First-principles data

Q: What does DFT (r2SCAN) give for plutonium nickel gallium silicide (Pu₂Ni₄GaSi₃) (space group P-4m2, No. 115)?
A: The mean atomic volume is 15.2 A^3/atom.

Q: What does DFT (r2SCAN) give for Pu₆P₅Cl (space group C2/m, No. 12)?
A: The average Bader charge of Pu is 1.52 e, the average Bader charge of P is -1.65 e and the average Bader charge of Cl is -0.89 e.